DFT results

r2SCAN meta-GGA predicts that SrPt3Al2 [P6/mmm] has a field gradient Vzz (Sr) of 2.74 ×10²¹ V/m², a field gradient's asymmetry (Sr) of 0.00, a quadrupole coupling size (Sr) of 20.2 MHz, a highest NQR line (Sr) of 3.37 MHz, a field gradient Vzz (Al) of -2.23 ×10²¹ V/m² and a field gradient's asymmetry (Al) of 0.00.
r2SCAN meta-GGA gives Rb2ZnCl2F2 [I4/mmm] a field gradient Vzz (F) of 8.88 ×10²¹ V/m² and a field gradient's asymmetry (F) of 0.20.
r2SCAN+rVV10 gives Ba2TeBr2F [Ibam] a field gradient Vzz (Br) of -3.37 ×10²¹ V/m², a field gradient's asymmetry (Br) of 0.03, a quadrupole coupling size (Br) of 25.2 MHz, a highest NQR line (Br) of 12.6 MHz, a field gradient Vzz (F) of 0.76 ×10²¹ V/m² and a field gradient's asymmetry (F) of 0.62.
r2SCAN meta-GGA predicts that Y3IrPd2In3 [P-62m] has a field gradient Vzz (In) of 2.36 ×10²¹ V/m², a field gradient's asymmetry (In) of 0.26, a quadrupole coupling size (In) of 44.1 MHz and a highest NQR line (In) of 7.30 MHz.
r2SCAN meta-GGA gives La2FeIr2 [Immm] a field gradient Vzz (La) of 8.30 ×10²¹ V/m², a field gradient's asymmetry (La) of 0.66, a quadrupole coupling size (La) of 41.3 MHz, a highest NQR line (La) of 8.45 MHz, a field gradient Vzz (Fe) of -5.19 ×10²¹ V/m² and a field gradient's asymmetry (Fe) of 0.86.
r2SCAN+U+rVV10 gives RbV3Cl12 [P-3] a field gradient Vzz (Rb) of 0.46 ×10²¹ V/m², a field gradient's asymmetry (Rb) of 0.00, a quadrupole coupling size (Rb) of 1.50 MHz, a highest NQR line (Rb) of 0.748 MHz, a field gradient Vzz (V) of -3.76 ×10²¹ V/m² and a field gradient's asymmetry (V) of 0.55.
r2SCAN meta-GGA predicts that TiGeO4 [Cmmm] has a field gradient Vzz (Ti) of 2.23 ×10²¹ V/m², a field gradient's asymmetry (Ti) of 0.44, a quadrupole coupling size (Ti) of 13.3 MHz, a highest NQR line (Ti) of 2.79 MHz, a field gradient Vzz (Ge) of -3.84 ×10²¹ V/m² and a field gradient's asymmetry (Ge) of 0.60.
r2SCAN meta-GGA predicts that Zr2VPd [P4/mmm] has a field gradient Vzz (Zr) of 0.79 ×10²¹ V/m², a field gradient's asymmetry (Zr) of 0.00, a quadrupole coupling size (Zr) of 3.38 MHz, a highest NQR line (Zr) of 1.01 MHz, a field gradient Vzz (V) of 3.67 ×10²¹ V/m² and a field gradient's asymmetry (V) of 0.00.
r2SCAN meta-GGA predicts that Sc2Mg5Al [Amm2] has a field gradient Vzz (Al) of 1.34 ×10²¹ V/m², a field gradient's asymmetry (Al) of 0.26, a quadrupole coupling size (Al) of 4.73 MHz and a highest NQR line (Al) of 1.40 MHz.
r2SCAN meta-GGA predicts that Sc3NiGe3 [C2/m] has a field gradient Vzz (Ni) of -2.38 ×10²¹ V/m², a field gradient's asymmetry (Ni) of 0.89, a quadrupole coupling size (Ni) of 9.31 MHz and a highest NQR line (Ni) of 5.23 MHz.
r2SCAN meta-GGA gives AgZn2Al [R-3m] a field gradient Vzz (Al) of -0.50 ×10²¹ V/m², a field gradient's asymmetry (Al) of 0.00, a quadrupole coupling size (Al) of 1.79 MHz and a highest NQR line (Al) of 0.537 MHz.
r2SCAN+rVV10 gives Tl2SrInCl5 [Cmc2_1] a field gradient Vzz (Sr) of 2.89 ×10²¹ V/m², a field gradient's asymmetry (Sr) of 0.39, a quadrupole coupling size (Sr) of 21.3 MHz, a highest NQR line (Sr) of 3.51 MHz, a field gradient Vzz (In) of -4.91 ×10²¹ V/m² and a field gradient's asymmetry (In) of 0.80.
r2SCAN meta-GGA gives CsAcGeO4 [P2_1/m] a field gradient Vzz (Cs) of 5.00 ×10²¹ V/m², a field gradient's asymmetry (Cs) of 0.50, a quadrupole coupling size (Cs) of 0.415 MHz, a highest NQR line (Cs) of 0.087 MHz, a field gradient Vzz (Ac) of 22.7 ×10²¹ V/m² and a field gradient's asymmetry (Ac) of 0.98.
r2SCAN+rVV10 gives C3H4LiN7O [P-1] a field gradient Vzz (Li) of 0.068 ×10²¹ V/m², a field gradient's asymmetry (Li) of 0.60, a quadrupole coupling size (Li) of 0.066 MHz, a highest NQR line (Li) of 0.035 MHz, a field gradient Vzz (O) of -10.8 ×10²¹ V/m² and a field gradient's asymmetry (O) of 0.96.
r2SCAN+rVV10 predicts that YInBi [I4/mmm] has a field gradient Vzz (Y) of -0.23 ×10²¹ V/m², a field gradient's asymmetry (Y) of 0.00, a field gradient Vzz (In) of -21.0 ×10²¹ V/m², a field gradient's asymmetry (In) of 0.44, a quadrupole coupling size (In) of 393 MHz and a highest NQR line (In) of 64.4 MHz.
r2SCAN+U gives NaTiO2 [C2/m] a field gradient Vzz (Na) of -0.86 ×10²¹ V/m², a field gradient's asymmetry (Na) of 0.22, a quadrupole coupling size (Na) of 2.16 MHz, a highest NQR line (Na) of 1.09 MHz, a field gradient Vzz (Ti) of -4.29 ×10²¹ V/m² and a field gradient's asymmetry (Ti) of 0.92.